Computed values

HSE06 hybrid DFT run on TiMnCoGe in F-43m (remark: without LO-TO splitting) finished: highest phonon wavenumber at q = 0 (without LO–TO splitting) = 316 cm⁻¹
vdW-DF-C09 run on S4 V1 Zr1 in P2/m finished: calculated energy band gap = 0.00 eV